trigonal Sn2NiF6 (P-3, no. 147), (10-10) facet, d_slab = 5.1 Å / PBEsol+DMFT / max. long-lived d moment (PM state): 1.940 Bohr magnetons / largest instantaneous d-shell moment m_inst: 1.955 Bohr magnetons
RuPdGa2, (110) slab, thickness ~9 Å, Sn replacing the outermost Ga atoms / PBEsol / workfunction: 4.34 eV
orthorhombic CuSbSe (Pmn2_1, no. 31), (100) facet, d_slab = 7.7 Å / PBEsol / surface energy per unit area: 0.45 J m⁻²
cubic Rb2ReCl6 (Fm-3m, no. 225), (111) facet, d_slab = 11.5 Å / HSE06 (remark: not the ground state) / E_vac − E_CBM: 3.51 eV
trigonal PoBiBr (P3m1, no. 156) / rVV10 (remark: without LO-TO splitting) / ω_max(Γ): 133 cm-1
RbPO3 (P21/c), (001) surface, 12.0 Å film / PBEsol / ionization potential: 6.26 eV
RuRh2Co (R-3m), (11-20) surface, 4.0 Å film / PBEsol / magnetic moment per atom: 0.47 μB per atom
Cu2P (Fm-3m), (111) surface, 6.2 Å film / PBEsol / density of states within about 0.2 eV of the Fermi energy: 0.818 states/eV per atom
cubic RbK2P (Fm-3m, no. 225), (110) facet, d_slab = 14.0 Å / MS1 / E_vac − E_CBM: 1.84 eV
cubic Zr3Al2O (P4_132, no. 213), (001) facet, d_slab = 7.3 Å / r2SCAN+rVV10 / surface energy per unit area: 2.14 J m⁻²
monoclinic Cd4ZnS4Te (C2, no. 5) / r2SCAN / hole effective mass (harmonic mean over directions): 0.546 m_0
rhombohedral Mg2ScNbO6 (R3, no. 146), Hf substituting for Nb, 1/4 substitution / r2SCAN+D3(BJ) / substitution energy E_sub: 0.81 eV
monoclinic BiSb3Se4Te2 (Cm, no. 8) / r2SCAN+D3(BJ) / a: 19.93 Å / length of lattice vector b: 4.136 Å / cell length c: 7.188 Å / mass density: 6.465 g cm⁻³ / mean NN distance: 2.834 Å / lattice angle β of the conventional cell: 96.94 °
rhombohedral SrBi2Al2O7 (R32, no. 155) / HSE06 / calculated widest band gap in the vicinity of the Fermi level: 4.678 eV / calculated highest occupied to lowest unoccupied eigenvalue gap: 4.678 eV
rhombohedral Co3Zn2Ge2 (R-3m, no. 166), (0001) facet, d_slab = 12.9 Å / HSE06 / calculated VBM–CBM gap: 0.00 eV
orthorhombic AgSn2Bi (Cmcm, no. 63), (001) facet, d_slab = 4.3 Å / HSE06 / workfunction: 4.47 eV
rhombohedral Mg4NiCu2 (R-3m, no. 166), (0001) facet, d_slab = 14.0 Å / HISS / calculated VBM–CBM gap: 0.00 eV
orthorhombic PtAu4Ag (Cmc2_1, no. 36), neutral Ag-on-Au antisite defect (next to 3 Ag, 7 Au and 2 Pt), vs. pure elements, 36 atoms/cell / LDA (remark: doubtful: it includes the strain energy of another functional's geometry) / formation energy: -0.03 eV
hexagonal Ni3Zn4 (P6_3/m, no. 176), neutral interstitial C, supercell size: 28 atoms / BEEF-vdW / density of states within about 0.4 eV of the Fermi energy: 0.470 states/eV per atom
trigonal FeCoNi2 (P-3m1, no. 164), (11-20) facet, d_slab = 4.9 Å / PBEsol / magnetic moment per atom: 1.50 μB per atom
cubic HfRhCuAl (F-43m, no. 216) / MACE-MPA-0 (machine-learned potential) / polycrystalline shear modulus in the Voigt-Reuss-Hill approximation: 32.59 GPa / Young's modulus E in the Hill approximation: 91.30 GPa / C11: 169.4 GPa / C12: 145.8 GPa / C44: 62.42 GPa / ν_VRH: 0.401
tetragonal Ca3YPt4 (I4/mmm, no. 139), neutral missing Pt atom, vs. pure elements, 32 atoms/cell / r2SCAN+SOC (remark: doubtful: it includes the strain energy of another functional's geometry) / formation energy: 1.43 eV
monoclinic BaSbO3 (C2/m, no. 12) / PBEsol (remark: doubtful) / hole effective mass (harmonic mean over directions): 0.617 m_0
La3Zn8In3 (C2/m), Mg substituting for In (8-fold site), 1 in 6 / HSE06 / density of states within about 0.4 eV of the Fermi energy: 0.409 states/eV per atom